Calculated properties

TiN in Fm-3m, B step (close-packed, with a triangular microfacet) on the Ti-ended (111) surface, unreconstructed, one layer high, from the vicinal (553) surface with terraces 11.2 Å wide, second lowest-energy edge termination in PBEsol at midway chemical potentials, whose least coordinated atom is Ti with 2 neighbours, with 0.33 fewer N atoms per period than the crystal and its terraces would have, for the Ti atom with 2 neighbours within 2.53 Å | PBEsol | outward displacement from the bulk site (normal to the vicinal surface): -0.23 Å | mean change in its bond lengths from the bulk: -6.0 % | centre of its occupied d states (relative to the Fermi level): -2.00 eV